Calculated properties

NaCoC4O4 (I-4m2) was studied in r2SCAN (remark: doubtful), where its electron effective mass m* equals 2.31 m0.

BiMgKI6 (#149) was studied in PBEsol+D3(BJ), where its electron effective mass m* equals 1.11 m0.

B6As5Sb (#8) was studied in GFN1-xTB (tight binding) (remark: doubtful), where its electron effective mass m* equals 0.33 m0.

scheelite WSrO4 (under uniaxial strain of +3% in the [110] direction, other dimensions fixed) was studied in r2SCAN, where its electron effective mass m* equals 2.86 m0.

Within r²SCAN+rVV10, Mo2AgLuO8 (#164) (remark: doubtful) is found to have an electron effective mass m* of 2.20 m0.

Cd2MgCaBa2Sb2As2 (#8) was studied in LDA (remark: doubtful), where its electron effective mass m* equals 0.29 m0.

Within TASK, Se2S (P1) (-2.4% biaxial strain in the (001) plane) is found to have an electron effective mass m* of 0.53 m0.

CaO (Pm-3m) (at 4 GPa) was studied in WC (remark: doubtful: the pseudopotential, basis or grid may have caused an error), where its electron effective mass m* equals 0.57 m0. As measured, CaO (phase not stated) at ambient pressure has an electron mass of 0.5 m_e (700 K, Hall mobility).

CaKSbCl6 (#149) was studied in MS2 (remark: doubtful), where its electron effective mass m* equals 1.31 m0.

Within PBEsol, Bi2LaLi2K (#164) is found to have an electron effective mass m* of 0.61 m0.

In2CS (#122) was studied in r2SCAN, where its electron effective mass m* equals 0.09 m0.

Within PBEsol, As4GeS8 (#216) (remark: doubtful: two programs disagree under PBEsol) is found to have an electron effective mass m* of 0.33 m0.

Ga2SrBaF10 (#5) was studied in r2SCAN, where its electron effective mass m* equals 0.58 m0.

Within LDA, GeBi2Te4 (#166) is found to have an electron effective mass m* of 0.12 m0.

Nb13LiO33 (#12) (+2.25% shear, axes [100] and [010]) was studied in HISS (remark: doubtful: the cells may differ in a second way, such as a distortion that only some of them made, so their differences needn't come from the stated change), where its electron effective mass m* equals 0.87 m0.

Within r²SCAN+rVV10, fcc Ar is found to have an electron effective mass m* of 0.54 m0. When it is measured, the electron mass is 0.45 m_e (solid, from Wannier series of methyl iodide impurity, impurity absorption spectra).

Within rVV10, C3H12AlN (#160) (in the C3H12GaN lattice) is found to have an electron effective mass m* of 1.71 m0.

Within LDA, LuGaB2O6 (R-3) is found to have an electron effective mass m* of 0.61 m0.

C18H10Cl2 (#2) (under an applied pressure of 2 GPa) was studied in rev-vdW-DF2 (remark: doubtful), where its electron effective mass m* equals 4.13 m0.

Within r2SCAN, Pb3Cd3S2Se4 (#156) is found to have an electron effective mass m* of 0.87 m0.

Within BEEF-vdW, MnCsBr3 (#194) (remark: not the ground state) is found to have an electron effective mass m* of 1.97 m0.

Within SCAN, Ta2NbPO10 (Cm) (on the lattice of Ta2NbVO10) (remark: doubtful) is found to have an electron effective mass m* of 1.32 m0.

Within mBEEF, Sc5Ga3N8 (P2/m) (remark: doubtful) is found to have an electron effective mass m* of 0.43 m0.

alpha-V2Zn2O7 was studied in vdW-DF-cx (remark: doubtful), where its electron effective mass m* equals 2.64 m0.

C16H15 (#2) was studied in optB88-vdW (remark: doubtful), where its electron effective mass m* equals 1.99 m0.

Cd3MgS2Se2 (#160) was studied in r2SCAN, where its electron effective mass m* equals 0.23 m0.

Within PBEsol, Ag3TeS3F (#160) (remark: doubtful) is found to have an electron effective mass m* of 0.44 m0.

Within LDA, KRbC2O2 (#63) (+3% [010] uniaxial strain) is found to have an electron effective mass m* of 0.64 m0.

Within mBJ, BaBi2HfO6 (R3) is found to have an electron effective mass m* of 1.01 m0.

A sheet of InGaSSe (+0.75% biaxial strain in its plane) was studied in GLLB-SC, where its electron effective mass m* equals 0.38 m0.

Within PBEsol, Zn6Hg2S7Se (#156) is found to have an electron effective mass m* of 0.11 m0.

Within SCAN, half-Heusler NiTiGe (+2.4% [111] uniaxial strain) is found to have an electron effective mass m* of 0.87 m0.